Simulation summary

Task: estimate the r²SCAN result for NbV5Mo4 (space group #123).
Answer: ωp 6.29 eV, root-mean-square Fermi velocity 4.90 ×10⁵ m/s, λ × ρ0 6.80 ×10⁻¹⁶ Ω m², lowest free-carrier plasma energy 5.07 eV, max. plasma freq. 6.82 eV and ρ × λ (best axis) 5.73 ×10⁻¹⁶ Ω m²

Task: estimate the HSE result for Na2Tb2ZrSe6 (space group #12) (remark: 4f levels left out).
Answer: computed E_gap 2.05 eV

Task: estimate the r²SCAN result for Ti6NbMo2 (space group #164).
Answer: unscreened intraband plasma energy 3.72 eV, minimum unscreened plasma energy over polarizations 3.40 eV, first (lowest) plasmon energy 9.35 eV, plasmonic figure of merit −ε′/ε″ at 633 nm 0.25, solar-weighted absorptance of an optically thick sample 36 % and visible light transmission (VLT) through a 10 nm film 21 %

Q: What does r²SCAN give for YMgSe2 (space group #160)?
A: The mean net atomic charge of Y from Bader analysis is 1.50 e, the mean net atomic charge of Mg from Bader analysis is 1.68 e and the mean net atomic charge of Se from Bader analysis is -1.59 e.

Task: estimate the r²SCAN result for SrIrAs (space group I41md).
Answer: As NQCC (absolute value) 17.7 MHz and frequency of the uppermost As NQR line 9.63 MHz

Task: estimate the r2SCAN+rVV10 result for C6H11N7O4 (space group P-1).
Answer: elastic stiffness constant C45 -2.4 GPa, elastic stiffness constant C46 -0.4 GPa and elastic stiffness constant C56 -1.1 GPa

Task: estimate the r2SCAN+rVV10 result for C12H6CdF2N2O4 (space group #15) (remark: elastically unstable).
Answer: elastic stiffness constant C46 -1.5 GPa

Q: What does r²SCAN give for SrMgIn (space group #62)?
A: The interband imaginary permittivity ε″ at 0.5 eV is 45, the interband imaginary permittivity ε″ at 0.75 eV is 28, the interband imaginary permittivity ε″ at 1 eV is 29, the interband imaginary permittivity ε″ at 1.25 eV is 19, the interband imaginary permittivity ε″ at 1.5 eV is 25 and the interband imaginary permittivity ε″ at 2 eV is 18.

Q: What does r2SCAN+rVV10 give for C19H11BrN2O3 (space group #2)?
A: The mh at 2° to [100] is 5.6 m_0.

Task: estimate the r²SCAN result for Ag2MgInS4 (space group #82).
Answer: real permittivity ε′ at 633 nm 3.7 and imaginary part of the dielectric function at 633 nm 0.69

Task: estimate the r2SCAN+rVV10 result for C30H32Cl2Cu2N6O2S2 (space group C2/m).
Answer: Pugh's ratio B/G 2.12, longitudinal wave speed cL 4.09 km s⁻¹, S-wave velocity VS 2.20 km s⁻¹, average elastic wave velocity vm 2.46 km s⁻¹, Debye temperature TD 344 K and κ_min 1.0 W/m·K

Q: What does r²SCAN give for Pd8TeSe2 (space group #12)?
A: The computed band gap in the presence of spin-orbit coupling is 0.00 eV.